First-principles data

Task: estimate the PET-OMAD-S (machine-learned potential) result for GaBN₂ (P3m1) (remark: without LO-TO splitting).
Answer: highest zone-center phonon 1028 cm-1

Task: estimate the HSE06@PBE result for YLuO3 (P3m1).
Answer: computed smallest direct gap 5.800 eV